| Compound | Space group | Case | Functional | Remark | Result | experimental value |
|---|---|---|---|---|---|---|
| orthorhombic Li$_{4}$CuNBr$_{2}$(100) slab | Immm | 3.6 Å slab | HSE06 hybrid DFT | doubtful: it includes the strain energy of another functional's geometry | surface formation energy 0.56 J m⁻² | - |
| trigonal Fe$_{6}$BSi$_{2}$ | P31m | neutral $\mathrm{B_{Si}}$, 27-atom host supercell | HSE12 | - | electronic DOS in a window of about ±0.4 eV centered on the Fermi energy 0.217 states/eV per atom; spin polarization ratio near the Fermi energy -24.47 %; total spin magnetic moment of the cell 44.35 μB; maximum spin magnetic moment on a single atom 2.841 μB | - |
| trigonal SrInGeH | P3m1 | - | mBEEF | - | calculated largest energy gap near the Fermi level 0.589 eV; calculated E$_{LUMO}$ − E$_{HOMO}$ 0.589 eV | - |
| tetragonal Ta$_{2}$Nb$_{2}$CrN$_{5}$(110) slab | I4mm | 4.3 Å slab | DFT (PBEsol) | not the ground state | calculated bandgap energy 0.00 eV | - |
| rhombohedral Mg$_{2}$Zn$_{3}$S$_{3}$Te$_{2}$ | R3m | - | r2SCAN meta-GGA | - | orientationally averaged effective hole mass (harmonic average) 0.333 m_e | - |
| tetragonal Ta$_{4}$WMo(110) slab | P4/mmm | 6.8 Å slab | EAM (force field) | - | surface formation energy 2.08 J m⁻² | - |
| orthorhombic Mg$_{2}$SiO$_{4}$ (magnesium orthosilicate) | Cmc2$_{1}$ | $\mathrm{Cu_{Si}}$, 1/6 substitution | HSEsol | doubtful: the cell isn't fully relaxed | calculated largest energy gap near the Fermi level 4.617 eV; calculated E$_{LUMO}$ − E$_{HOMO}$ 1.578 eV; total spin magnetic moment of the cell 1 μB; maximum spin magnetic moment on a single atom 0.525 μB | undoped Mg2SiO4 (forsterite, Pnma): optical gap 7.5 eV (single crystal, onset of absorption, possibly excitonic, band gap may be higher, optical transmission) |
| triclinic CdS (cadmium sulfide) | P1 | neutral $\mathrm{V_{S}}$ (site 2 of 6), 36-atom host supercell | HSE06 hybrid DFT | - | calculated largest energy gap near the Fermi level 2.305 eV; calculated E$_{LUMO}$ − E$_{HOMO}$ 2.305 eV | undoped CdS (phase not stated): band gap 2.4 eV (direct, bulk) |